Calculated properties

When Ti8Sn (space group I4/mmm) is calculated with PET-MAD-S 1.6 (machine-learned potential), the lowest optical-branch frequency at the BZ center (negative for an imaginary mode) is 120.1 1/cm.
When Lu2NbVO8 (space group C2) (at 4.5 GPa) is calculated with hybrid DFT (HSE06), the onset of the high-absorption region (α ≥ 10/μm) is 4.525 eV, the R(589 nm) is 15.96 %, the index of refraction at 589 nm is 2.331, the 589 nm extinction coefficient is 0.000, the index of refraction at 193 nm is 2.818 and the 193 nm extinction coefficient is 1.071.
When ordered In0.75Al0.25P0.75As0.25 (space group P3m1) (-1.5% biaxial strain in the (0001) plane) is calculated with DFT (r2SCAN), the CBM effective mass is 0.10 m_e.
We ran DFT (PBEsol) on LiAgHgSiS4 (space group Pc) and found that its directional harmonic mean hole mass ⟨1/m_h*⟩⁻¹ is 1.028 m_e.
We ran hybrid DFT (HSE06) on SrLaAgSe3 (space group C2/m) (+0.75% biaxial strain in the (010) plane) and found that its lattice parameter along the a axis is 18.96 Å, its b-axis length is 4.228 Å, its c-axis length is 8.785 Å, its D_calc is 5.556 g/cc, its average nearest-neighbour interatomic distance is 2.894 Å and its shortest Ag–neighbor distance in the first coordination shell is 2.700 Å.
We ran DFT (r2SCAN) on In2TiF6 (space group P-3m1) (+2.4% uniaxial strain along [1-100]) and found that its V/N is 16.0 Å³ per atom.
When C5BCl2MnO5 (space group Fdd2) (at 2 GPa) is calculated with r²SCAN+D3(BJ), the calculated smallest valence-to-conduction band gap at the same k-point is 4.014 eV.
We ran MS-B86bl on CaMgPH (space group R-3m) and found that its directional harmonic mean hole mass ⟨1/m_h*⟩⁻¹ is 0.442 m_e.